Simulation summary

formula	space group	method	remark	effective mass of electrons [m_0]
barium magnesium telluride (BaMgTe2)	R3m	rev-vdW-DF2	-	0.70
Al4PBiSb2	P-4m2	PBEsol	-	0.09
YNaSSe	R3m	r2SCAN	-	0.54
Cd2BeSSe2	P3m1	HSE06	-	0.17
SnCaBeSiP4	I-4	MGGAC	doubtful	0.52
SnPb3Se2Te2	R3m	r2SCAN	-	0.15
Be2Si2P3Sb	C2	r2SCAN	-	0.29
H2Ba2SOI2	Cm	r2SCAN+rVV10	-	0.79
Ra2AsI	R-3m	HLE17	-	0.57
cesium rubidium potassium hydride (CsRb2KH4)	P4/mmm	r2SCAN+D3(BJ)	-	0.53
N4IBr3Cl4	P-1	r2SCAN+D3(BJ)	doubtful	2.29
CdZn2In2O6	R3m	r2SCAN	-	0.18